DFT results

Within HSE06 with spin–orbit coupling, orthorhombic Cu2CdSnSe2S2 (Fmm2, #42) is found to have an intrinsic Seebeck coefficient along the a axis at 600 K of -572 μV/K, an intrinsic Seebeck coefficient along the a axis at 900 K of -355 μV/K, an intrinsic b-axis thermopower at 600 K of -384 μV/K, an intrinsic b-axis thermopower at 900 K of -240 μV/K, an undoped thermopower at 600 K with ∇T along c of -519 μV/K and an undoped thermopower at 900 K with ∇T along c of -338 μV/K.

rhombohedral ZnAlSbTe (R3m, #160) was studied in HSE06 with spin–orbit coupling, where its undoped Seebeck coefficient at 900 K equals -318 μV/K.

WMo2Se4S2 (P3m1) was studied in r2SCAN with spin–orbit coupling (remark: The undoped crystal's own electrons and holes change the coefficient by 10 μV/K or more up to 10¹⁹ per cm³ at 900 K, and the second set's often at heavier doping and lower temperature too. Those values hang on the gap, and on giving electrons and holes the same relaxation time. r2SCAN usually makes a gap too narrow. HSE06 gives these bands a gap of 1.13 eV), where its undoped thermopower at 600 K with ∇T along c equals 812 μV/K and its undoped thermopower at 900 K with ∇T along c equals 421 μV/K.

Ba3Si4P6 (P21/m) was studied in r2SCAN with spin–orbit coupling (remark: The undoped crystal's own electrons and holes change the coefficient by 10 μV/K or more up to 10¹⁹ per cm³ at 900 K, and the second set's often at heavier doping and lower temperature too. Those values hang on the gap, and on giving electrons and holes the same relaxation time. r2SCAN usually makes a gap too narrow. HSE06 gives these bands a gap of 1.08 eV), where its intrinsic thermopower along the most conductive direction at 300 K equals -831 μV/K and its intrinsic Seebeck coefficient along the second most conductive axis at 300 K equals 522 μV/K.